formula & space group & system & theory & remark & e²qQ/h (⁹¹Zr) [MHz] & Voronoi spin population of the atom [electrons] \\
\hline
baddeleyite (zirconium dioxide) & - & Si_Zr–C_O center, charge -1, spin 1/2, on the O site with 4 Zr at a mean 2.21 Å, about C1 symmetry, nucleus: Zr with 6 O at 2.07 to 2.31 Å and 1 C at 2.57 Å, 2.57 Å from the atom with the most spin & DD-PBE0 on HSE06 geometries & this charge is never the stable one & -30.5 & 0.017 \\
HfZrO₄ (HZO) & Pc, no. 7 & Y_Zr–Ta_Hf center, polar orthorhombic phase, Hf and Zr in alternate (001) planes, charge +1, spin 1/2, about C1 symmetry, nucleus: Zr with 7 O at 1.98 to 2.32 Å, 3.1 Å from the atom with the most spin & r2SCAN on HSE06 geometries & a lower, rearranged state exists & 30.0 & -0.006 \\